{"formula": "amorphous InGaZnO4 with a low mass density of 5.53 g cm⁻³", "case": "In atom (neighbours O at 2.11, 2.12, 2.17, 2.21 and 2.31 Å; H at 1.91 Å; nearest metal Ga at 3.27 Å; 1.92 Å from the defect) at interstitial H (charge -1; as H on metal; nearest metals In at 1.9 Å, In at 2.0 Å, Zn at 2.2 Å, Ga at 3.2 Å and Zn at 3.3 Å)", "xc": "HSE06 ΔSCF on r2SCAN geometries", "remark": "not checked against measurements; a learned potential made the glass; usually not the lowest form at this charge; without the cell's charged background, about 0.2 eV higher per unit of positive charge", "XPS chemical shift ΔE_b of the In 3d level relative to its mean in the defect-free film [eV]": -0.40}